Simulation summary

Calculations on Sn on W's site at the 1/2⟨111⟩ 71° mixed dislocation in W (No. 229) (slip vector 1/2⟨111⟩ on (110), line sense along ⟨111⟩, one defect per 8.2 Å of dislocation length) with PBEsol yield a distance from Sn to its nearest atom (in the bulk) of 2.79 Å and a Löwdin charge of Sn (in the bulk) of -0.28 e. With r2SCAN, we obtain for Sn on Si's site at the 90° Shockley partial in Si (No. 227) (Burgers vector 1/6⟨112⟩, line along ⟨110⟩, glide plane (111), core structure: glide set, with the single-period reconstruction, one defect per 15.4 Å of line) a distance from Sn to its nearest atom (in the bulk, charge 0) of 2.53 Å, a Löwdin charge of Sn (in the bulk, charge 0) of 0.17 e and a relaxation volume (in the bulk, charge 0) of 11.8 Å³. With PBEsol, we obtain for Sn on Rh's site at the 1/2⟨110⟩ edge dislocation in Rh (No. 225) (slip vector 1/2⟨110⟩ on (111), line sense along ⟨112⟩, one defect per 9.3 Å of dislocation length) a distance from Sn to its nearest atom (at the core) of 2.62 Å, a Löwdin charge of Sn (at the core) of -0.22 e, a distance of its best site from the core's centre of 3.0 Å and an excess Voronoi volume of its best site in the clean core of 6.7 %. With r2SCAN, we obtain for Sn on Ge's site at the 90° Shockley partial in Ge (No. 227) (Burgers vector 1/6⟨112⟩, line along ⟨110⟩, glide plane (111), core structure: glide set, with the single-period reconstruction, one defect per 16.1 Å of line) a distance from Sn to its nearest atom (in the bulk, charge 0) of 2.59 Å, a Löwdin charge of Sn (in the bulk, charge 0) of 0.26 e and a relaxation volume (in the bulk, charge 0) of 11.0 Å³. With r2SCAN, we obtain for Sn on Zr's site at the I2 stacking fault on (0001) in Zr (No. 194) a distance from Sn to its nearest atom (on the site nearest the fault plane) of 3.158 Å, a distance from Sn to its nearest atom (far from the fault) of 3.154 Å and a relaxation volume (far from the fault) of -4.0 Å³. Calculations on Sn on Al's site at the 1/2⟨110⟩ edge dislocation in Al (No. 225) (slip vector 1/2⟨110⟩ on (111), line sense along ⟨112⟩, one defect per 9.8 Å of dislocation length) with PBEsol yield a distance from Sn to its nearest atom (in the bulk) of 2.92 Å and a Löwdin charge of Sn (in the bulk) of 0.14 e. With PBEsol, we obtain for Sn on Ta's site at the 1/2⟨111⟩ edge dislocation in Ta (No. 229) (slip vector 1/2⟨111⟩ on (110), line sense along ⟨112⟩, one defect per 8.0 Å of dislocation length) a distance from Sn to its nearest atom (in the bulk) of 2.92 Å and a Löwdin charge of Sn (in the bulk) of -0.33 e. With r2SCAN, we obtain for Sn dissolved interstitially in low-k organosilicate glass (SiCOH) with two CH3 groups for every three Si (charge state +2, ground-state site in each structural model, averaged over models) (remark: this method missed its lab check; the glass is a bond-switching model) a distance from Sn to its nearest atom of 2.30 Å. With r2SCAN, we obtain for an extra Sn atom in organosilicate glass (SiCOH) with CH2 as a quarter of its bridges (charge 0, mean over cells' lowest sites) (remark: this method missed its lab check; the glass is a bond-switching model) a distance from Sn to its nearest atom of 1.78 Å. With r2SCAN, we obtain for Sn on Hf's site at the I2 stacking fault on (0001) in Hf (No. 194) a distance from Sn to its nearest atom (on the site nearest the fault plane) of 3.146 Å, a distance from Sn to its nearest atom (far from the fault) of 3.127 Å and a relaxation volume (far from the fault) of -2.3 Å³. Calculations on an extra Sn atom in amorphous Al2O3 (charge 0, mean over cells' lowest sites) with r2SCAN (remark: this method missed its lab check; a learned potential made the glass) yield a distance from Sn to its nearest atom of 2.27 Å. With r2SCAN, we obtain for Sn on Ga's site at the threading edge (a-type) dislocation in GaN (No. 186) (Burgers vector 1/3⟨11-20⟩, line along [0001], glide plane (1-100), core structure: 5/7 ring, one defect per 10.4 Å of line) a distance from Sn to its nearest atom (at the core, charge +1) of 2.08 Å, a Löwdin charge of Sn (at the core, charge +1) of 1.43 e, a distance of its best site from the core's centre (charge +1) of 3.7 Å and an excess Voronoi volume of its best site in the clean core (charge +1) of 14.3 %. With r2SCAN, we obtain for interstitial Sn in a-SiN:H with 20 at.% H (charge state +2, ground-state site in each structural model, averaged over models) (remark: this method missed its lab check; the glass is a bond-switching model; the guest binds to a flaw of the glass in some cells) a distance from Sn to its nearest atom of 2.21 Å.